Computed values

Compound, Case, Method, Atomic spin population (Voronoi partitioning) [electrons]
diamond cubic Si, "defect pair of a substitutional Au impurity and O in an interstitial position (Au_Si–O_i), charge 0, spin 1/2, about Cs symmetry, nucleus: Si with 3 Si at 2.33 to 2.40 Å and 1 Au at 2.37 Å, 4.11 Å from the atom with the most spin", PBEsol on HSE06 geometries, 0.018